Calculated properties

HSE06-D3(BJ)//r2SCAN+rVV10 with a ωB97M-V cluster correction run on SiO2(101) (α-cristobalite, 4.9 single silanols/nm²), reaction O-P(NMe2)2* + H2O → O-P(NMe2)(OH)* + HNMe2 (co-reactant's ligand exchange; following O-H* + P(NMe2)3 → O-P(NMe2)2* + HNMe2; the grafted P is bonded to one O of the surface), simulation box cross-sectional area: 1.63 nm2 (remark: not checked against measurements) finished: ΔE_ads of the pre-reaction complex (negative when bound) = -0.77 eV, energy of the separated products relative to the separated reactants = -0.04 eV, reaction energy ΔEr before product desorption, referenced to the separated reactants = -0.73 eV, energy of desorption of the volatile reaction product = 0.69 eV
a mean-field microkinetic model on rev-vdW-DF2 (worse than guessing on published processes) run on thermal ALD of Mo on Mo(111) from MoOCl4, then HCOOH, doses: 10 Pa for 2 s then 100 Pa for 10 s, with 5 s purges (remark: this model missed its lab check; a real surface may go on oxidising; saturation is unsure, as dense layers rebuild the surface; etching; that may be false, as this functional puts deposition too far uphill) finished: net Mo GPC at 300 °C = -3.5 atoms/nm², net Mo GPC at 400 °C = -12 atoms/nm²
HSE06//r2SCAN+rVV10 run on InGaZnO4 (amorphous, initially bare) after 2-for-1 substitution of Cl for O at 6.0 O sites per square nanometer, removal of one surface atom as InCl3(g), periodic surface cell, 1.16 nm² in area (remark: not checked against measurements; a rebuilt layer, which a real surface needn't reach; an upper bound; one patch of a glass that a learned potential made) finished: lowest removal energy found among the sites, with any ligands supplied by the surface = 0.14 eV
DFT-PBEsol run on C (interstitial) at the Al3Sc/TiN coincidence interface ((111)∥(111), N-terminated TiN), solute coverage 1 atom per 0.87 nm², 1:4 coincidence cell, 0° rotation, TiN strained -3.4% and -3.4% (remark: not checked against measurements; an idealized interface, with no sites tried inside the TiN) finished: energy of the solute at its most stable segregation site minus that at an interstitial site in bulk Al3Sc = -0.10 eV
DFT (r2SCAN) run on 2H-WS2 (P63/mmc), Mo on W's site next to a vacancy of S, 2H polytype, at the measured lattice, charge 0 (remark: such values missed their lab check, which had only other elements) finished: initial-state S 2p core-level binding-energy shift relative to the perfect crystal, averaged over 2 atoms 3.9 Å from the defect center = 0.02 eV, initial-state S 2p core-level binding-energy shift relative to the perfect crystal, averaged over 2 atoms 4.0 Å from the defect center = 0.08 eV, initial-state W 4f core-level binding-energy shift relative to the perfect crystal, averaged over 2 atoms 4.1 Å from the defect center = -0.01 eV, initial-state S 2p core-level binding-energy shift relative to the perfect crystal, averaged over 2 atoms 4.6 Å from the defect center = 0.09 eV
RPBE on r2SCAN geometries run on TiB2 (P6/mmm), vacancy-mediated Rh diffusion, substituting for Ti, as a complex with a vacant Ti site (remark: the same calculation in r2SCAN missed its lab check; may not be converged with the cell's size) finished: activation energy of diffusion at a fixed vacancy concentration = 4.59 eV
hybrid DFT (HSE06) run on baddeleyite (ZrO2), Ca_Zr–Ti_Zr center, charge -1, spin 1/2, about C1 symmetry, nucleus: Zr with 7 O at 1.99 to 2.35 Å, 2.19 Å from the atom with the most spin (remark: this charge is never the stable one; the isotropic part lacks core polarization) finished: ⁹¹Zr dipolar hyperfine term T (A∥ = a_iso + 2T) = -0.62 MHz
LAK on r2SCAN geometries run on amorphous In-Zn oxide (In:Zn = 5:1), O atom (neighbours In at 2.11 Å (which has 5 O), In at 2.12 Å (6 O), In at 2.13 Å (4 O); 2.41 Å from the defect) at an O vacancy (charge +2; the missing O was bonded to 4 In; nearest metals In at 2.4 Å, In at 2.4 Å, In at 2.6 Å, In at 2.7 Å and In at 3.6 Å) (remark: such values missed their lab check; a learned potential made the glass; the sign means little, as η is near 1) finished: ¹⁷O quadrupole coupling C_Q (eQV_zz/h) = -2.56 MHz, ηQ = 0.76
r2SCAN+rVV10 run on initially bare NiSi(010), in the setting Pnma, whose b is the shortest axis, after adsorbing 3.5 N per nm², 1.13 nm² cell (remark: a rebuilt layer, which a real surface needn't reach; from a provisional projection; the starting surface has a lower form) finished: mean ICOHP in the starting surface of the nickel–silicon back bonds that remain intact, surface Ni subsequently bonded to 1 added N = -2.04 eV, mean ICOHP of the intact Ni–Si back bonds after modification, for surface Ni bonded to 1 added N = -1.93 eV
DFT (r2SCAN) run on zinc-blende InP (F-43m), P on In's site next to P on In's site, charge 0, C1 symmetry, local vibrational mode: the 10th highest of 15 found about its light atoms, mostly of atoms other than the defect's P and P, in a phonon gap (remark: its lab check passed, but had no case like this; further local modes may be missing) finished: harmonic vibrational frequency = 260 1/cm
optB86b-vdW on r2SCAN geometries run on Ti2N (P4_2/mnm), vacancy-mediated Cd diffusion, substituting for Ti, as a complex with a vacant Ti site (remark: not checked against measurements; activation energies built on it missed their lab check) finished: energy barrier for migration parallel to [001] = 2.46 eV, upper bound on the barrier to 3D long-range migration, Em = 2.46 eV, energy of the highest solute–vacancy exchange transition state above the lowest-energy solute–vacancy pair = 0.88 eV
DFT-PBEsol run on substitutional Mn–V_Ru pair diffusion along the Σ3 (112)[1-10] symmetric tilt grain boundary in CsCl-type RuAl (remark: not checked against measurements) finished: point-defect segregation energy from bulk RuAl (negative if exothermic) = -0.29 eV
optB88-vdW//rev-vdW-DF2 run on reaction SiCl* → Cl* + Si* on Si-terminated tetragonal WSi2(112) precovered with 12.1 O per nm², slab area 1.24 × 10⁻¹⁴ cm² per cell (remark: the same calculation in rev-vdW-DF2 missed its lab check on clean surfaces' barriers; the surface itself rearranges; the layer rearranges into a higher form than its reference, and a lower one may exist; an adsorbed state may be short-lived; the barrier may be far too high, as the path may not begin at the reactant's lowest pose; the saddle has no imaginary mode on a rigid slab; may include a further rebuilding of the surface) finished: energy barrier for the surface reaction from the adsorbed initial state = 0.35 eV
HSE06 on r2SCAN geometries run on amorphous In-Ga-Zn oxide (In:Ga:Zn = 1:1:4), H atom (neighbours Ga at 1.61 Å (which has 3 O), Zn at 1.80 Å (3 O); nearest O at 2.78 and 2.81 Å) at an O vacancy holding one H (charge -1; as H on metal; the missing O was bonded to 1 In, 1 Ga and 2 Zn; nearest metals Ga at 1.9 Å, Zn at 2.1 Å, In at 2.4 Å, Zn at 2.6 Å and In at 3.3 Å) (remark: such values missed their lab check, which had only other elements; a learned potential made the glass; it may ionize in a larger cell; metals trap two of the electrons, and in HSE06 such forms are almost never as stable as charge +1) finished: ²H NMR quadrupolar coupling parameter C_Q = 0.071 MHz, ηQ = 0.34
r2SCAN on rescaled RPBE geometries run on Ni (Fm-3m), Br trapped at a vacancy, ferromagnetic, vacancies in equilibrium, under 1 bar each of HBr and H2, if no compound forms (remark: not checked against measurements; this functional tends to overestimate metals' moments) finished: log10 of the bromine solubility (atoms per host atom) at 100 °C = -49.4, log10 of the bromine solubility (atoms per host atom) at 400 °C = -29.3, log10 of the bromine solubility (atoms per host atom) at 800 °C = -19.8
transition-state theory with Eckart tunneling on ωB97M-V//ωB97X-D3(BJ) run on gas-phase abstraction Rh(MeCp)(chd) + O → Rh(cyclo[C(CH2)CHCHCHCH])(chd) + OH, chd: 1,3-cyclohexadiene (remark: not checked against measurements; in ωB97M-V at 300 °C it's limited by collisions, so only an upper bound; a far lower saddle may exist; overstated, as the saddle lies below the reactants; the pair may be trapped as a complex) finished: decadic logarithm of the fraction of reactive collisions in the infinite-pressure limit at 100 °C = 0.0, decadic logarithm of the fraction of reactive collisions in the infinite-pressure limit at 200 °C = 0.0, decadic logarithm of the fraction of reactive collisions in the infinite-pressure limit at 300 °C = 0.0, decadic logarithm of the fraction of reactive collisions in the infinite-pressure limit at 400 °C = 0.0
r2SCAN with half a core hole run on amorphous In-Ga-Zn oxide (In:Ga:Zn = 2:3:1), O atom (of a hydroxyl; neighbours Ga at 1.85 Å (which has 4 O), In at 2.21 Å (6 O); H at 1.000 Å; 1.0 Å from the defect) at interstitial H (charge +1; as a hydroxyl; nearest metals Ga at 2.4 Å, In at 2.6 Å, In at 2.9 Å, Zn at 3.0 Å and Ga at 3.1 Å), 1 eV broadening, energy scale calibrated to ZnO's measured peak (remark: not checked against measurements; a learned potential made the glass; includes a lasting rearrangement of the glass) finished: oxygen K-edge photoabsorption cross section at peak 1 of 2 = 0.76 Mb, X-ray absorption cross-section σ at the 2nd of 2 O K-edge peaks = 1.45 Mb
PBEsol on HSE06 geometries run on monoclinic Ga2O3, Cl_O–Zn_Ga center, charge +1, spin 1/2, on the Ga site with 4 O at a mean 1.84 Å and the O site with 3 Ga at a mean 1.91 Å, about C1 symmetry, nucleus: Ga with 4 O at 1.82 to 1.88 Å, 3.12 Å from the atom with the most spin (remark: the isotropic part lacks core polarization) finished: isotropic hf interaction constant a of ⁶⁹Ga = -31.4 MHz, b(⁶⁹Ga) (axial hf term, A∥ = a + 2b) = 0.88 MHz
optB88-vdW//rev-vdW-DF2 run on reaction Ta(HN(CH3)2)(N(CH3)2)4(NH)* → Ta(N(CH3)2)4(NH)* + HN(CH3)2* on N-terminated ε-TaN(10-11) (remark: this method puts whole depositions too far uphill) finished: reaction energy for separately adsorbed reactants and products = -2.94 eV
RPBE on rescaled r2SCAN geometries run on NbB2 (P6/mmm), interstitial Cl, under 1 bar of Cl2, if no compound forms (remark: not checked against measurements; the real crystal is probably full of vacancies, unlike this ideal one; the small cell strains the interstitial, raising its energy) finished: log10 of the chlorine solubility (atoms per host atom) at 100 °C = -157.9, log10 of the chlorine solubility (atoms per host atom) at 400 °C = -89.8, log10 of the chlorine solubility (atoms per host atom) at 800 °C = -58.2
hybrid DFT (HSE06) run on 4H-SiC (P6_3mc), Ga_Si–Sc_Si center, global-minimum configuration found for each charge state (remark: the spin is unsure; not checked against measurements) finished: Fermi level above EV at which the stable charge state changes between 0 and -1, for a hydrostatic volume change of -1.5% = 0.373 eV, Fermi level above EV at which the stable charge state changes between 0 and -1, for a hydrostatic volume change of +1.5% = 0.349 eV, thermodynamic transition level ε(0/-1) relative to the valence band maximum under -2% biaxial strain in the (001) plane = 0.321 eV, thermodynamic transition level ε(0/-1) relative to the valence band maximum under +2% biaxial strain in the (001) plane = 0.243 eV, defect level E(0/-1) − Ev in the most stable orientation, uniaxially stressed along [100] to -1% strain = 0.301 eV, defect level E(0/-1) − Ev in the most stable orientation, uniaxially stressed along [100] to +1% strain = 0.317 eV
rev-vdW-DF2 run on a 3-atom Ni cluster on β-Si3N4(10-10) with 4.5 NH2 and 4.5 NH per nm², unreacted with the surface (remark: the same calculation in r2SCAN+rVV10 missed its lab check; may include a change of the surface itself; an atom lies within the surface; the flat form isn't level) finished: ΔE(upright or heaped − flat-lying) = -0.04 eV
r2SCAN+rVV10 run on bare anatase TiO2(101), reaction Zr(NMe2)4 → Zr(NMe2)3* + NMe2* (dissociative adsorption), 1.16 nm² cell (remark: crowded by its periodic images; the saddle covers only a later part of the step) finished: ZPE(TS) − ZPE(adsorbed reactants) = -0.01 eV, ZPE contribution to the barrier height measured from the separated reactants = 0.03 eV
PBEsol on HSE06 geometries run on Si, Bi_Si–Pt_Si center, charge state 0, total spin 1/2, point group approx. Cs (remark: the ground state is unsure) finished: summed spin population Σρ(Bi) = 0.10 electrons, summed spin population Σρ(Pt) = 0.17 electrons, summed spin population Σρ(Si) = 0.73 electrons
r2SCAN+rVV10 run on zinc blende AlN co-doped with 8.33% Be and 8.33% Zr on the cation sites, unstressed, disorder represented by a single Al40Be4Zr4N48 quasirandom cell finished: mean Bader net atomic charge on aluminum = 2.49 e, mean Bader net atomic charge on zirconium = 2.26 e, mean Bader net atomic charge on beryllium = 1.73 e, mean Bader net atomic charge on nitrogen = -2.41 e
HISS run on interstitial H in amorphous In-Ga-Zn-O with an In:Ga:Zn atomic ratio of 5:1:6, 162-atom model no. 2, EF = E_CBM, chemical potential from ½H2 (remark: a learned potential made the glass; the activation energy is too high, to judge by measurements) finished: sum of the lowest formation energy and the long-range migration barrier, charge +1 = 0.22 eV
rev-vdW-DF2//r2SCAN+rVV10 run on bare bixbyite Y2O3(111), etch step CH2F2(g) → CH2F (on 1 O and 1 Y) + F (on 3 Y) (CH2F2 breaking its C-F bond), 1.94 nm² cell (remark: not checked against measurements) finished: reaction barrier measured from the adsorbed initial state = 1.42 eV, barrier height relative to the separated reactants = 0.65 eV, reverse barrier height = 3.79 eV
DFT-PBEsol run on an SnS-type monolayer of SnGeSeTe (Ge and Te above, Sn and Se below), relaxed from a polar start (remark: not checked against measurements) finished: armchair lattice constant = 4.242 Å, lattice constant along the zigzag direction = 4.207 Å, out-of-plane distance Δz between the two surface atomic planes = 2.88 Å, polar shift of the metal sublattice along the armchair direction = 0.134 Å, 2D in-plane polarisation = 160 pC/m, V(top vacuum) − V(bottom vacuum) = -0.326 V
DFT (r2SCAN) run on amorphous gallium zinc oxide with an atomic Ga:Zn ratio of 2:1, Ga atom (bonded to 4 O at 1.82 to 1.88 Å) (the higher in coupling of 2 such), non-defective cell, melt-quench realization 8 (remark: such values missed their lab check; a learned potential made the glass; the sign means little, as η is near 1) finished: ⁷¹Ga quadrupole coupling C_Q (eQV_zz/h) = -13.5 MHz, ηQ = 0.93
DFT (r2SCAN) run on AlN (P6_3mc), ordered alloy formed by replacing 1 out of every 8 N atoms with Bi, wurtzite phase, neutral Al8N7Bi cell with P3m1 symmetry, sheared on the (10-10) plane in the [-12-10] direction, all other stresses relaxed to zero (remark: on a coarse k-mesh that may miss the band edges) finished: HOMO–LUMO gap at the maximum r2SCAN stress (zero if the dopant introduces carriers) = 0.81 eV
B3LYP-D4/C-PCM run on the aqueous cleavage of the Si-N bond of Si(NH2)2(OH)-NHSiH3 (a cluster model of silicon nitride) by H3PO4, 6 further explicit waters, etchant at 1 mol/L, associative path (remark: this method missed its lab check; probably overstates the barrier, as another protonated group would leave first; another path, with a much lower barrier, may be taken instead; ωB97M-V's Si-N barriers are far below those from measured etch rates) finished: Gibbs free energy at 25 °C of the upper point relative to the lower point (points taken from the ωB97M-V barrier) = 49.0 kJ/mol
HSE06 ΔSCF run on a-HfO2 on a-SiO2, O atom (bonded to 3 Hf at 1.99 to 2.14 Å; 2.2 Å from the defect's centre; 5.0 Å into the amorphous HfO2 from the other interface) at interstitial H (charge -1; 5.2 Å into the amorphous HfO2 from the interface) in a stack (remark: atoms' shifts narrowly missed their lab check; one small model of the interface; includes a wider rearrangement of the stack) finished: O 1s chemical shift from the average binding energy in the bulk-like region of the amorphous HfO2 in the absence of the defect = -0.40 eV